Calculated properties

Ge1 Sn1 in #194; LDA (remark: doubtful: it includes the strain energy of another functional's geometry); ΔE<sub>f</sub>: 0.16 eV/atom
Al1 In1 Sb2 in #156; MACE-MPA-0 (machine-learned potential); ΔE<sub>f</sub>: -0.13 eV/atom
Ca1 Nb1 O6 Pb1 Zr1 in #216; SevenNet-0 (machine-learned potential); ΔE<sub>f</sub>: -2.53 eV/atom
Mn2Si5 in P4/mmm; PBE; ΔE<sub>f</sub>: -0.20 eV/atom
Rh3 Ru1 in #194; SevenNet-0 (machine-learned potential); ΔE<sub>f</sub>: 0.03 eV/atom
Hf1 N3 Zr2 in #10; r²SCAN; ΔE<sub>f</sub>: -1.93 eV/atom
InGaN2 in P3m1, P3m1 order with 12% unlike pairs; PET-OMat-S (machine-learned potential); ΔE<sub>f</sub>: -0.17 eV/atom
Pb2ZrNbO6 in P4mm; vdW-DF-C09; ΔE<sub>f</sub>: -2.49 eV/atom
CsLaBi in I4/mmm; PBE; ΔE<sub>f</sub>: -0.56 eV/atom
Ge3 Ni2 Pt2 Si1 in #6; LAK (remark: doubtful: it includes the strain energy of another functional's geometry); ΔE<sub>f</sub>: -0.33 eV/atom
Ca1 O6 Sr1 Ti1 Zr1 in #216; SevenNet-l3i5 (machine-learned potential); ΔE<sub>f</sub>: -3.12 eV/atom
KLi2CuS2 in P-6m2; PBEsol; ΔE<sub>f</sub>: -0.49 eV/atom